crystal & symmetry & theory & remark & heat of formation [eV atom⁻¹] \\
\hline
Ti2Pd2GeSi & Pmn21 & DFT-LDA & doubtful: it includes the strain energy of another functional's geometry & -0.83 \\